First-principles data

Q: What does DFT-PBEsol give for AlAs7In6 (space group I-4m2) (uniaxial strain ε = -1.5% along [110])?
A: The theoretical electronic band gap is 0.00 eV.

Q: What does PW91 give for a sheet of CdSn3O4 (on the lattice of PbSn3O4)?
A: The theoretical electronic band gap is 1.57 eV.

Task: estimate the DFT-PBEsol result for HfO8TiZr2 (space group P2) (at 6 GPa).
Answer: theoretical electronic band gap 3.00 eV

Task: estimate the revPBE result for CaMgTe2 (space group P3m1) (+3.6% biaxial strain parallel to (0001), zero out-of-plane strain).
Answer: theoretical electronic band gap 2.18 eV